Ru2Rh6Pt (C2/m, #12) / r2SCAN / reflectance (450 nm): 78 % / reflectance (550 nm): 80 % / reflectance (633 nm): 81 % / reflectance (650 nm): 81 %
Li2AgScF6 (R3, #146) / r2SCAN / energy above hull: 38 meV/atom / cohesive energy: 4.71 eV/atom / density: 3.95 g/cm³
ScIr2Al (P4/mmm, #123) / r2SCAN / states at the Fermi level per eV per atom of its element (Sc 3d): 0.031 / states at the Fermi level per eV per atom of its element (Ir 5d): 0.15 / states at the Fermi level per eV per atom of its element (Al 3p): 0.047
Ba6SbAs2I3 (C2/m, #12) / r2SCAN+rVV10 / quadrupole coupling size (As): 22.6 MHz / highest NQR line (As): 11.3 MHz
SrZn2Ga2 (I4/mmm, #139) / r2SCAN / shear modulus: 40.9 GPa / Young's modulus: 100 GPa / Poisson ratio: 0.22 / density: 5.91 g/cm³ / hydrostatic bulk modulus: 60.5 GPa / universal anisotropy index: 0.27
Rb2SrCr2O8 (R-3m, #166) / r2SCAN / mean Bader basin volume (Rb): 22.9 Å³ / mean Bader basin volume (Sr): 17.7 Å³ / mean Bader basin volume (Cr): 7.1 Å³ / mean Bader basin volume (O): 16.2 Å³
Na2AsS3 (C2/m, #12) / r2SCAN / energy of formation: -0.84 eV/atom
Rb2HgSnBr6 (R-3) / r2SCAN+rVV10 / theoretical least direct gap: 1.37 eV / theoretical band gap with spin-orbit coupling: 0.63 eV